Calculated properties

Q: What does revPBE give for a neutral F vacancy defect in fluorite calcium difluoride (24-atom cell, Ca-rich)?
A: The ΔEf is 0.72 eV.

Q: What does PBE give for a neutral Sb vacancy defect (site 5 of 6) in InGa₃Al₂Sb₆ (#156) (36-atom cell, from the pure elements) (remark: doubtful: it includes the strain energy of another functional's geometry)?
A: The ΔEf is 2.69 eV.

Q: What does r2SCAN+D3(BJ)-ATM give for a neutral Sn self-interstitial in Zr₂Sn₂S₇Se (#8) (24-atom cell, from the pure elements) (remark: doubtful: it includes the strain energy of another functional's geometry)?
A: The ΔEf is -0.44 eV.

Task: estimate the PET-OMat-S (machine-learned potential) result for a neutral S vacancy defect in MgGeSSe (#160) (28-atom cell, from the pure elements).
Answer: ΔEf 2.75 eV

Task: estimate the PW91 result for a neutral Si vacancy defect (site 3 of 4) in TiNbSi₄ (#38) (30-atom cell, from the pure elements) (remark: doubtful: it includes the strain energy of another functional's geometry).
Answer: ΔEf 0.34 eV

Q: What does r2SCAN give for a neutral Lu interstitial in La3LuO6 (Cm) (30-atom cell, from the pure elements) (remark: doubtful: it includes the strain energy of another functional's geometry)?
A: The ΔEf is 5.38 eV.

Q: What does MACE-MPA-0 (machine-learned potential) give for a neutral Ta-on-Se antisite in TaMoS2Se2 (P-6m2) (under -3% of biaxial strain in the (0001) plane (on the ordered crystal's own axes), 24-atom cell, from the pure elements) (remark: doubtful: it includes the strain energy of another functional's geometry)?
A: The ΔEf is 2.55 eV.

Task: estimate the PET-OMAD-S (machine-learned potential) result for a neutral Hf vacancy defect in Cu3Au-type HfIr₃ (32-atom cell, Hf-rich).
Answer: ΔEf 6.06 eV

Task: estimate the PBEsol result for a neutral As vacancy defect (site 3 of 6) in InGaAs₂ (#156) (48-atom cell, from the pure elements).
Answer: ΔEf 2.54 eV

Task: estimate the optB88-vdW result for a neutral Te-on-Ga antisite in LaGaTe₃ (#156) (35-atom cell, from the pure elements) (remark: doubtful: it includes the strain energy of another functional's geometry).
Answer: ΔEf 1.95 eV

Task: estimate the PET-OMat-S (machine-learned potential) result for a neutral Co-on-Pd antisite in Co₂Pd (#71) (27-atom cell, Co-rich).
Answer: ΔEf 0.25 eV

Task: estimate the LDA result for a neutral N vacancy defect (site 2 of 2) in BN (boron nitride) (#187) (36-atom cell, B-rich) (remark: doubtful: it includes the strain energy of another functional's geometry).
Answer: ΔEf 5.58 eV

Q: What does LAK give for a neutral Ta vacancy defect in TaMoN₂ (#164) (36-atom cell, from the pure elements) (remark: doubtful: it includes the strain energy of another functional's geometry)?
A: The ΔEf is 0.32 eV.

Task: estimate the MACE-MPA-0 (machine-learned potential) result for a neutral Ge vacancy defect (site 4 of 4) in Ge₂Si₅ (#8) (42-atom cell, Si-rich) (remark: doubtful).
Answer: ΔEf 2.67 eV

Task: estimate the MACE-MPA-0 (machine-learned potential) result for a neutral Rh vacancy in Rh (Fm-3m) (27-atom cell, from the pure elements).
Answer: ΔEf 1.93 eV
Measurements on Rh (Fm-3m) find a vacancy formation energy of 1.71 eV.

Q: What does PBEsol give for a neutral P vacancy in zinc-blende InP (F-43m) (32-atom cell, In-rich)?
A: The ΔEf is 2.27 eV.

Task: estimate the PBEsol result for a neutral Na-on-Cr antisite in NaCrO₂ (sodium chromium oxide) (#12) (32-atom cell, from the pure elements).
Answer: ΔEf 1.64 eV

Task: estimate the PET-OMat-S (machine-learned potential) result for a neutral Ru vacancy defect in RuAl₂ (#70) (24-atom cell, Al-rich).
Answer: ΔEf 1.03 eV

Task: estimate the PBE result for a neutral Se vacancy defect (3-fold site) in Sb₂SeTe₂ (#1) (30-atom cell, from the pure elements).
Answer: ΔEf 1.33 eV

Task: estimate the MACE-MPA-0 (machine-learned potential) result for a neutral In-on-Sb antisite (next to 3 Al and 1 In) in In₂AlSb₂As (#156) (24-atom cell, from the pure elements).
Answer: ΔEf 1.18 eV

Q: What does SevenNet-l3i5 (machine-learned potential) give for a neutral Ga-on-In antisite (site 3 of 5) in In₅GaP₆ (#156) (36-atom cell, from the pure elements)?
A: The ΔEf is -0.38 eV.

Task: estimate the PBE result for a neutral Ni-on-Co antisite in CoNiSi₄ (#123) (24-atom cell, from the pure elements) (remark: doubtful: it includes the strain energy of another functional's geometry).
Answer: ΔEf 0.30 eV

Task: estimate the PBEsol result for a neutral Zr vacancy defect in HfZrN₂ (#187) (36-atom cell, from the pure elements).
Answer: ΔEf 4.38 eV

Task: estimate the PBEsol result for a neutral S self-interstitial in Li₂S (dilithium sulfide) (#71) (under +3.6% of biaxial strain in the (110) plane, 24-atom cell, Li-rich) (remark: doubtful: it includes the strain energy of another functional's geometry).
Answer: ΔEf 5.18 eV